{"compound": "amorphous oxide with a metal composition of In:Ga:Zn = 1:1:2", "system": "Zn atom (bonded to 4 O; 3.40 Å from the defect) at an O vacancy with one H 3.4 Å away (charge -1; as H on metal; the missing O was bonded to 1 Ga and 3 Zn; the metals nearest to the vacant site are Zn at 1.5 Å, Ga at 1.6 Å, Zn at 2.8 Å, Zn at 3.3 Å and Zn at 3.4 Å)", "method": "r²SCAN", "remark": "not checked against measurements; a learned potential made the glass; metals trap two of the electrons, and in HSE06 such forms are almost never as stable as charge +1; without the cell's charged background, about 0.2 eV higher per unit of positive charge; with the core hole its sign may differ", "initial-state chemical shift of the Zn 1s binding energy from its mean in the defect-free film [eV]": 0.15, "initial-state Zn 1s core-level binding energy shift relative to the same atom in the defect-free structure [eV]": -0.09}
{"compound": "amorphous gallium-zinc oxide (2:1 Ga:Zn)", "system": "O atom (bonded to 2 Ga and 1 Zn; 3.45 Å from the defect) at an O vacancy holding one H (charge +1; as H on metal; the missing O was bonded to 3 Ga; nearest metals Ga at 1.8 Å, Ga at 1.9 Å, Ga at 2.8 Å, Ga at 3.5 Å and Ga at 3.7 Å)", "method": "r²SCAN", "remark": "not checked against measurements; a learned potential made the glass; includes a lasting rearrangement of the glass; without the cell's charged background, about 0.2 eV higher per unit of positive charge; with the core hole its sign may differ", "initial-state chemical shift of the O 1s binding energy from its mean in the defect-free film [eV]": -0.52, "initial-state O 1s core-level binding energy shift relative to the same atom in the defect-free structure [eV]": -0.08}
{"compound": "zincite (zinc oxide)", "system": "Pd atom occupying a Zn lattice site, q = +1, S = 3/2, without phonon–carrier scattering, n_def = 1×10²⁰ cm⁻³", "method": "HSE06 (partly with r2SCAN force constants) + T-matrix and Boltzmann transport", "remark": "the same calculation in r2SCAN missed its lab check on dopants that give free carriers; the defect's scattering is probably a little low; leaves out scattering by the defect's spin or reorientation", "average inverse relaxation time for phonon-defect scattering at 1.5 THz [ns⁻¹]": 2.1, "average inverse relaxation time for phonon-defect scattering at 2 THz [ns⁻¹]": 17, "average inverse relaxation time for phonon-defect scattering at 3 THz [ns⁻¹]": 42, "average inverse relaxation time for phonon-defect scattering at 4 THz [ns⁻¹]": 36}
{"compound": "*CH₃CH₂I → *C₂H₅ + *I on Ir(111) predosed with iodine to 4.8 atoms nm⁻²", "system": "in-plane cell area 1.03 nm²", "method": "RPBE//rev-vdW-DF2", "remark": "further bonds break past the saddle; the reactant is unbound in this method, so this means little", "barrier height from the adsorbed reactant to the transition state [eV]": 0.63}